Computed values

CuPt-ordered GaP0.5As0.5 in R3m, rhombohedral (under 2 GPa) was studied in r2SCAN, where its volume equals 21.0 Å³/atom.

Within PET-MAD-S 1.6 (machine-learned potential), SrCuZnAs2 in I-4m2 (remark: without LO-TO splitting) is found to have a highest zone-center phonon of 206 cm-1.